Ba4Pd3O9 (P1) | r2SCAN | formation energy -1.89 eV/atom
monoclinic Sc2NiSn2 (No. 12) | r2SCAN | formation energy -0.62 eV/atom
cubic Ba2Ca6Rh (No. 225) | r2SCAN | formation energy -0.13 eV/atom
cubic K2CuInCl6 (No. 225) | r2SCAN+rVV10 | formation energy -1.63 eV/atom
orthorhombic V3Zn (No. 65) | r2SCAN | formation energy -0.04 eV/atom
monoclinic Ca2CeHfN4 (No. 10) | r2SCAN | formation energy -1.64 eV/atom
orthorhombic Y3InGe (No. 42) | r2SCAN | formation energy -0.77 eV/atom
cubic NbRhIrZn (No. 216) | r2SCAN | formation energy -0.52 eV/atom
La2Pd2Sn (Immm) | r2SCAN | formation energy -0.96 eV/atom
tetragonal NbPd9In2 (No. 123) | r2SCAN | formation energy -0.51 eV/atom
orthorhombic Y2NpPuO8 (No. 47) | r2SCAN | formation energy -3.55 eV/atom
orthorhombic Mg2Co (No. 70) | r2SCAN | formation energy 0.09 eV/atom
Ca2Bi10O17 (Cm) | r2SCAN+rVV10 | formation energy -1.53 eV/atom
cubic Tl4MnPu3O12 (No. 229) | r2SCAN | formation energy -2.04 eV/atom
CsFeO4 (Pnma) | r2SCAN+U | formation energy -0.89 eV/atom
monoclinic TiTaNb2Mo (No. 11) | r2SCAN | formation energy -0.06 eV/atom
rhombohedral Na2Ag3Cd (No. 166) | r2SCAN | formation energy -0.10 eV/atom
monoclinic Sr6Bi2AsS (No. 14) | r2SCAN+rVV10 | formation energy -1.35 eV/atom
tetragonal NbRh4Al5 (No. 123) | r2SCAN | formation energy -1.00 eV/atom
orthorhombic Sc12Co5In (No. 71) | r2SCAN | formation energy -0.24 eV/atom
orthorhombic PbCu3TeO7 (No. 62) | r2SCAN | formation energy -0.97 eV/atom
rhombohedral Ni2Fe3W(PO4)6 (No. 146) | r2SCAN+U | formation energy -2.17 eV/atom
orthorhombic Sr3LaAl3TaO12 (No. 65) | r2SCAN | formation energy -3.29 eV/atom
monoclinic Sc3Zn4In2 (No. 12) | r2SCAN | formation energy -0.44 eV/atom